Calculated properties

- C2/m TaAs2(20-1) on P-3m1 Ta2C(0001): r²SCAN+rVV10 work of separation 3.87 J m⁻², d_min (film–substrate) 2.47 angstrom, Φ(film) − Φ(substrate) 0.156 eV
- IrO2(110) on top of Ag2SO4(111): r²SCAN+rVV10 (remark: this method failed a lab check: work of separation) work of separation 1.09 J m⁻²